{"compound": "B4NP2As", "space_group": "Pm, #6", "method": "GFN1-xTB (tight binding)", "elastic-constant Debye temperature T_D [K]": 788.1}
{"compound": "CsCu3SSe", "space_group": "P3m1", "method": "HSE06", "atomic volume [Å^3/atom]": 30.2}